{"formula": "TbGeSe3", "sg": "P21/c, no. 14", "xc": "r2SCAN+D4", "energy of exfoliation [meV/Å²]": 31.2, "exfoliation energy excluding the vdW contribution [meV/Å²]": 16.1}
{"formula": "AlZn6Cu11PbGe5Se24", "sg": "P1, no. 1", "xc": "HSE06", "net spin moment [μB per atom]": 0.00}
{"formula": "Al16Zn8Li16Se37S2", "sg": "P1, no. 1", "case": "(11-1) surface", "xc": "r2SCAN", "remark": "perhaps lowered by a distortion", "surface energy σ [J/m2]": 0.56}
{"formula": "AlBe2Co3", "sg": "P-3m1, no. 164", "case": "(02-21) surface, no spin", "xc": "r2SCAN", "work function [eV]": 4.19}
{"formula": "Ta2Hf2N5", "sg": "C2/m, no. 12", "xc": "r2SCAN", "average volume per atom [A^3/atom]": 11.8}
{"formula": "TaNiPd4Au4", "sg": "Cmmm", "xc": "PBEsol", "bulk modulus B0 [GPa]": 197}
{"formula": "AlZn2Ni4Ge", "sg": "P4/mmm, no. 123", "case": "(112) surface, no spin", "xc": "r2SCAN", "work function [eV]": 4.86}
{"formula": "NbAlSe2I5", "sg": "C2/m, no. 12", "case": "H interstitial defect (H_{i})", "xc": "r2SCAN+rVV10, against HSE06's band edges", "EC − ED [eV]": 1.69, "defect acceptor level above the valence band edge [eV]": 0.29, "depth of the defect's deepest level from the nearer band edge [eV]": 0.29, "defect formation energy of the +1 hydrogen interstitial at the valence band edge with respect to gaseous H2 [eV]": 1.38}
{"formula": "Ti3ZrSi4", "sg": "Pmmn, no. 59", "xc": "r2SCAN", "shear modulus [GPa]": 95, "Young's modulus (Y) [GPa]": 236}
{"formula": "Ti2AsTe", "sg": "P-6m2, no. 187", "xc": "r2SCAN", "calculated electronic band gap [eV]": 0.00}
{"formula": "SnAl6Pb2Si6O24", "sg": "P-3, no. 147", "xc": "HSE06", "calculated electronic band gap [eV]": 5.12}
{"formula": "W2Te2SeS", "sg": "P-1, no. 2", "xc": "r2SCAN+rVV10", "shear modulus [GPa]": 32, "Young's modulus (Y) [GPa]": 79}